DFT results

* bixbyite diindium trioxide, Co_In, charge +1, spin 1/2, on the In site with 6 O at a mean 2.18 Å, about S6 symmetry, nucleus: In with 6 O at 2.12 to 2.27 Å, 3.3 Å from the atom with the most spin, mean of 6 alike: HSE06 hybrid DFT (remark: the isotropic part lacks core polarization) smallest-magnitude principal value of the ¹¹⁵In hyperfine tensor 24.8 MHz, indium-115 hyperfine tensor eigenvalue with the second-largest absolute value 25.2 MHz, A(¹¹⁵In) principal value (largest in magnitude) 29.5 MHz
* InGaZnO4 (#10), substitutional technetium on the gallium site, Ga and Zn ordered in rows, charge +2, spin 1, about Cs symmetry, nucleus: In with 6 O at 2.13 to 2.26 Å, 3.67 Å from the atom with the most spin, mean of 2 alike: HSE06 hybrid DFT (remark: the isotropic part lacks core polarization) smallest-magnitude principal value of the ¹¹⁵In hyperfine tensor 12.5 MHz, indium-115 hyperfine tensor eigenvalue with the second-largest absolute value 12.8 MHz, A(¹¹⁵In) principal value (largest in magnitude) 18.2 MHz